DFT results

Formula, Method, Remark, Result
"germanium-silicon-tellurium glass (30 at.% Ge, 38 at.% Si and 32 at.% Te)", r2SCAN+rVV10, a learned potential made the glass, density 4.483 g/cm³; Young's modulus 49.8 GPa; mean coordination 3.37; mean bond length 2.493 Å; formation energy 0.113 eV/atom
"arsenic-tellurium-selenium glass (40 at.% As, 42 at.% Te and 18 at.% Se)", r2SCAN with HSE06's shift, a learned potential made the glass, refractive index at 1550 nm 3.649
Hf-Al-O glass (cation ratio Hf:Al = 62:38), r2SCAN, a learned potential made the glass, static dielectric constant 16.6
amorphous Si53Al47 oxynitride with 39% N, r2SCAN, a learned potential made the glass, static dielectric constant 7.67
In-Si-Zn-O glass (cation ratio In:Si:Zn = 50:30:20), r2SCAN with HSE06's shift, a learned potential made the glass, refractive index at 633 nm 1.886
amorphous As47Se31Te17S5, r2SCAN with HSE06's shift, "a learned potential made the glass; this method failed a lab check: Tauc gap, between like materials", theoretical Tauc gap 1.21 eV
Si₁₈.₂Hf₁₁.₅Al₇.₄O₄₇.₁N₁₅.₇ glass, r2SCAN, a learned potential made the glass, static dielectric constant 9.98
amorphous Ge33As9Te58, r2SCAN with HSE06's shift, "a learned potential made the glass; this method failed a lab check: Tauc gap, between like materials", theoretical Tauc gap 0.473 eV
Ga₃InTe₆ glass, r2SCAN with HSE06's shift, "a learned potential made the glass; this method failed a lab check: Tauc gap, between like materials", theoretical Tauc gap 0.858 eV
Al₂₁.₄Hf₁₆.₈O₅₃.₇N₈ glass, r2SCAN+rVV10, a learned potential made the glass, density 6.545 g/cm³; Young's modulus 160 GPa; mean coordination of the cations 5.29; mean bond length 1.973 Å; formation energy -3.17 eV/atom
Zr-Si-Ta-Hf-O glass (cation ratio Zr:Si:Ta:Hf = 59:28:8:5), r2SCAN, a learned potential made the glass, static dielectric constant 15.8
amorphous Al41Si35Ba24 oxide, r2SCAN, a learned potential made the glass, static dielectric constant 8.27
amorphous Ge25As14Se61, r2SCAN with HSE06's shift, "a learned potential made the glass; this method failed a lab check: Tauc gap, between like materials", theoretical Tauc gap 1.60 eV
Al-Ta-La-Si-O glass (cation ratio Al:Ta:La:Si = 50:21:20:9), HSE06, a learned potential made the glass, theoretical gap with tail states 5.23 eV
Ta-La-Si-O glass (cation ratio Ta:La:Si = 63:27:10), r2SCAN with HSE06's shift, a learned potential made the glass, theoretical Tauc gap 4.89 eV; refractive index at 633 nm 2.019
amorphous Ge20Sb12Te46S22, r2SCAN, a learned potential made the glass, static dielectric constant 24.1
"germanium-antimony-sulfur glass (24 at.% Ge, 37 at.% Sb and 39 at.% S)", r2SCAN with HSE06's shift, "a learned potential made the glass; this method failed a lab check: Tauc gap, between like materials", theoretical Tauc gap 0.446 eV
Pb-La-Te-O glass (cation ratio Pb:La:Te = 36:14:50), r2SCAN, a learned potential made the glass, static dielectric constant 18.1
Si-Al-O glass (cation ratio Si:Al = 59:41), a learned potential, -, density 2.417 g/cm³; number density 72.20 atoms/nm³; mean coordination of the cations 4.10
Si₃₆.₇B₄.₁O₁₉N₄₀.₃ glass, r2SCAN+rVV10, a learned potential made the glass, density 2.848 g/cm³; Young's modulus 200 GPa; mean coordination of the cations 3.91; mean bond length 1.694 Å; formation energy -1.55 eV/atom
Sr-doped La₂O₃ glass (12 cation % Sr), r2SCAN+rVV10, a learned potential made the glass, density 5.847 g/cm³; Young's modulus 67.0 GPa; mean coordination of the cations 5.97; mean bond length 2.439 Å; formation energy -3.55 eV/atom
Hf₁₈.₃Zr₁₃.₄Si₆.₅O₃₂.₈N₂₉.₁ glass, r2SCAN with HSE06's shift, a learned potential made the glass, theoretical Tauc gap 3.27 eV; refractive index at 633 nm 2.420
amorphous Ti50Nb37Ta13 oxide, r2SCAN+rVV10, a learned potential made the glass, density 4.647 g/cm³; Young's modulus 95.7 GPa; mean coordination of the cations 5.61; mean bond length 1.945 Å; formation energy -3.07 eV/atom
Si-P-O glass (cation ratio Si:P = 72:28), r2SCAN+rVV10, a learned potential made the glass, density 2.353 g/cm³; Young's modulus 60.8 GPa; mean coordination of the cations 4.04; mean bond length 1.602 Å; formation energy -2.74 eV/atom
Ta-Al-O glass (cation ratio Ta:Al = 72:28), r2SCAN+rVV10, a learned potential made the glass, density 6.458 g/cm³; Young's modulus 90.5 GPa; mean coordination of the cations 5.16; mean bond length 1.910 Å; formation energy -3.05 eV/atom
Ga-Sn-Zn-O glass (cation ratio Ga:Sn:Zn = 45:29:26), r2SCAN, a learned potential made the glass, static dielectric constant 13.4
Zn-Ga-O glass (cation ratio Zn:Ga = 67:33), r2SCAN+rVV10, a learned potential made the glass, density 5.417 g/cm³; Young's modulus 99.6 GPa; mean coordination of the cations 4.24; mean bond length 1.947 Å; formation energy -1.72 eV/atom
Ta-Ge-Ti-O glass (cation ratio Ta:Ge:Ti = 54:26:20), r2SCAN+rVV10, a learned potential made the glass, density 6.110 g/cm³; Young's modulus 85.3 GPa; mean coordination of the cations 5.27; mean bond length 1.904 Å; formation energy -2.75 eV/atom
"glassy iron-silicon-boron (81 at.% Fe, 6 at.% Si and 13 at.% B)", r2SCAN, a learned potential made the glass, density 7.235 g/cm³; mean coordination 12.3; mean bond length 2.511 Å; formation energy 0.0169 eV/atom
Ge₂Se₃ glass, r2SCAN+D3, a learned potential made the glass, formation energy -0.179 eV/atom
Hf-La-Si-Ta-O glass (cation ratio Hf:La:Si:Ta = 38:27:22:13), r2SCAN+rVV10, a learned potential made the glass, density 6.755 g/cm³; Young's modulus 94.6 GPa; mean coordination of the cations 5.97; mean bond length 2.153 Å; formation energy -3.49 eV/atom
"germanium-antimony-selenium glass (40 at.% Ge, 29 at.% Sb and 31 at.% Se)", r2SCAN with HSE06's shift, "a learned potential made the glass; this method failed a lab check: Tauc gap, between like materials", theoretical Tauc gap 0.440 eV